{"compound": "trimethylsilylated α-cristobalite SiO2(101) (2.4 OSiMe3/nm², 2.4 OH/nm²)", "system": "surface C atom (bonded to 3 H, and to C of the adsorbate; 1.4 Å below the adsorbate-free surface's top heavy atom) beside reacted hexafluoroacetylacetone (enol) (turned into C6H5F6O2 (with CH3 from the slab, on Si)), adsorbed at a surface density of 0.61 × 10¹⁴ per cm²", "method": "r2SCAN+rVV10", "remark": "one of several forms of this termination; other products may be lower", "internuclear distance of the carbon-hydrogen bond [Å]": 1.09, "C–C bond length to the adsorbate [Å]": 1.52}